First-principles data

CoNb6 [I4/mmm] | PBEsol | cell volume per atom 16.4 Å³ per atom
FeCo2Al3 [#123] | HISS | magnetic moment per atom 0.06 μB/atom
Ti2BiSb3 [#42], -0.5% equibiaxial strain in (001) | r2SCAN | a 5.808 Å | b lattice parameter 9.595 Å | cell length c 9.556 Å | crystal density 8.358 g/cm3 | mean nearest-neighbour (NN) spacing 2.921 Å | min. Bi–1NN distance 2.944 Å
Mn2Zr2CSi2 [#139] | HSE06 (remark: doubtful: the run may have ended in a false, metastable or unconverged electronic or spin state) | magnetic moment per atom 0.46 μB/atom
CsScZnF6 [#149] | r2SCAN | heat of formation -3.44 eV/atom
Ni2AgCu5 [#12], +2% [001] uniaxial strain | r2SCAN | cell volume per atom 12.0 Å³ per atom
Y2Sn3Si2 [C2/m] | r2SCAN | heat of formation -0.40 eV/atom
PrLi2In [Fm-3m] | PBEsol | elastic stiffness c12 20.37 GPa | elastic stiffness c44 32.25 GPa | largest on-site spin moment 2.051 Bohr magnetons | νH 0.190 | vL (polycrystal) 3.840 km/s | transverse acoustic velocity vT in polycrystalline form 2.376 km/s